DFT results

Task: estimate the revTPSS result for CrMo3Ru2 (R-3m) (remark: doubtful: it includes the strain energy of another functional's geometry).
Answer: energy of mixing from Cr2Ru and Mo2Ru in the Fd-3m structure 20.73 meV/atom